{"compound": "Li2PdBr6", "space_group": "No. 162", "method": "HSE06+D3", "mean atomic volume [Å³/atom]": 26}
{"compound": "Ba4Al3InSn4H4", "space_group": "P3m1", "method": "DFT-r2SCAN", "mean atomic volume [Å³/atom]": 25}